r²SCAN gives a Ge dangling bond (backed by two Si and one Ge) with added H near the interface of SiO2 on relaxed Si0.5Ge0.5(001) (Si0.5Ge0.5 side of interface 2, d = 0.5 Å) (remark: one site in one model; shallow levels aren't counted; a lower structure may be missing) a sole stable charge state within the Si0.5Ge0.5 band gap of 0.00 e. r²SCAN predicts that a Si dangling bond (back-bonded to one Ge, one O and one Si) with added F near the interface between HfO2/SiO2 and Si0.5Ge0.5(001) strained to the Si lattice (0.4 Å into the Si0.5Ge0.5 from interface 4, lower (001) face of Si0.5Ge0.5 against SiO2) (remark: one site in one model; shallow levels aren't counted; a lower structure may be missing) has a sole stable charge state within the Si0.5Ge0.5 band gap of 0.00 e.